Crystal, Symmetry, Method, Result
Cs4Np3S8Y, "R-3m, rhombohedral", r²SCAN+rVV10, mean Bader atomic volume of cesium 36.0 Å3; mean Bader atomic volume of yttrium 15.0 Å3; mean Bader atomic volume of neptunium 21.4 Å3; mean Bader atomic volume of sulfur 32.0 Å3
Au6Ge3Sr, "R3, rhombohedral", DFT (r2SCAN), mean Bader atomic volume of strontium 18.8 Å3; mean Bader atomic volume of gold 24.2 Å3; mean Bader atomic volume of germanium 17.1 Å3
ZrCoZnIn, F-43m, DFT (r2SCAN), mean Bader atomic volume of zirconium 14.8 Å3; mean Bader atomic volume of cobalt 16.8 Å3; mean Bader atomic volume of zinc 15.6 Å3; mean Bader atomic volume of indium 18.8 Å3
Sr5ZnGa4, P4/mmm, DFT (r2SCAN), mean Bader atomic volume of strontium 21.2 Å3; mean Bader atomic volume of zinc 36.2 Å3; mean Bader atomic volume of gallium 37.5 Å3
Al12Ti, "Im-3, cubic", DFT (r2SCAN), mean Bader atomic volume of titanium 11.7 Å3; mean Bader atomic volume of aluminum 17.3 Å3
CuLa4Ru, "C2/c, monoclinic", DFT (r2SCAN), mean Bader atomic volume of lanthanum 29.2 Å3; mean Bader atomic volume of ruthenium 34.2 Å3; mean Bader atomic volume of copper 32.3 Å3
(UO2)2(C2O4)(OH)2·2H2O, "P-1, triclinic", r²SCAN+rVV10, mean Bader atomic volume of uranium 14.6 Å3; mean Bader atomic volume of hydrogen 1.7 Å3; mean Bader atomic volume of carbon 4.1 Å3; mean Bader atomic volume of oxygen 16.6 Å3
CuP15, "P-1, triclinic", r²SCAN+rVV10, mean Bader atomic volume of copper 15.3 Å3; mean Bader atomic volume of phosphorus 19.9 Å3
Cu2Nd4O7, "C2/m, monoclinic", DFT (r2SCAN), mean Bader atomic volume of neodymium 16.5 Å3; mean Bader atomic volume of copper 16.0 Å3; mean Bader atomic volume of oxygen 13.5 Å3
Y6Ag2Zn, Immm, DFT (r2SCAN), mean Bader atomic volume of yttrium 23.4 Å3; mean Bader atomic volume of silver 33.2 Å3; mean Bader atomic volume of zinc 38.5 Å3
AgSe4Te2, "P-1, triclinic", r²SCAN+rVV10, mean Bader atomic volume of silver 18.9 Å3; mean Bader atomic volume of tellurium 24.9 Å3; mean Bader atomic volume of selenium 29.6 Å3
F6KTiV, "C2/c, monoclinic", r²SCAN+U, mean Bader atomic volume of potassium 20.6 Å3; mean Bader atomic volume of titanium 8.2 Å3; mean Bader atomic volume of vanadium 10.9 Å3; mean Bader atomic volume of fluorine 16.5 Å3
α-iron tetraphosphide, "P21/c, monoclinic", DFT (r2SCAN), mean Bader atomic volume of iron 10.2 Å3; mean Bader atomic volume of phosphorus 15.4 Å3
FeSe8Zr4, "C2/m, monoclinic", DFT (r2SCAN), mean Bader atomic volume of iron 12.4 Å3; mean Bader atomic volume of zirconium 13.6 Å3; mean Bader atomic volume of selenium 29.8 Å3
Sc6As2PS3, C2/m, DFT (r2SCAN), mean Bader atomic volume of scandium 10.8 Å3; mean Bader atomic volume of arsenic 28.5 Å3; mean Bader atomic volume of phosphorus 27.1 Å3; mean Bader atomic volume of sulfur 25.8 Å3
Ta2MoSi6, C222, DFT (r2SCAN), mean Bader atomic volume of tantalum 13.6 Å3; mean Bader atomic volume of molybdenum 14.7 Å3; mean Bader atomic volume of silicon 14.1 Å3
Cl6FrH, "C2/m, monoclinic", r²SCAN+rVV10, mean Bader atomic volume of francium 42.1 Å3; mean Bader atomic volume of hydrogen 2.4 Å3; mean Bader atomic volume of chlorine 30.0 Å3
Sr2YBiO6, Fm-3m, DFT (r2SCAN), mean Bader atomic volume of strontium 18.6 Å3; mean Bader atomic volume of yttrium 11.4 Å3; mean Bader atomic volume of bismuth 11.5 Å3; mean Bader atomic volume of oxygen 15.5 Å3
In2PdTi, "P4/mmm, tetragonal", DFT (r2SCAN), mean Bader atomic volume of titanium 14.1 Å3; mean Bader atomic volume of palladium 18.4 Å3; mean Bader atomic volume of indium 20.3 Å3
GeIn2PdSr, "I4mm, tetragonal", DFT (r2SCAN), mean Bader atomic volume of strontium 19.8 Å3; mean Bader atomic volume of palladium 24.9 Å3; mean Bader atomic volume of indium 23.2 Å3; mean Bader atomic volume of germanium 26.9 Å3
Au4BaCa2Mg, "R-3m, rhombohedral", DFT (r2SCAN), mean Bader atomic volume of barium 29.2 Å3; mean Bader atomic volume of calcium 13.9 Å3; mean Bader atomic volume of magnesium 7.1 Å3; mean Bader atomic volume of gold 35.0 Å3
FePdRh2, "R-3m, rhombohedral", DFT (r2SCAN), mean Bader atomic volume of iron 10.5 Å3; mean Bader atomic volume of rhodium 15.1 Å3; mean Bader atomic volume of palladium 14.8 Å3
Ca4CuRh2Zn, "P-6m2, hexagonal", r²SCAN+rVV10, mean Bader atomic volume of calcium 25.5 Å3; mean Bader atomic volume of rhodium 35.7 Å3; mean Bader atomic volume of copper 22.6 Å3; mean Bader atomic volume of zinc 22.4 Å3
F2MnO4PRa, "P21/c, monoclinic", r²SCAN+U, mean Bader atomic volume of radium 27.1 Å3; mean Bader atomic volume of manganese 7.7 Å3; mean Bader atomic volume of phosphorus 2.8 Å3; mean Bader atomic volume of oxygen 14.8 Å3; mean Bader atomic volume of fluorine 13.2 Å3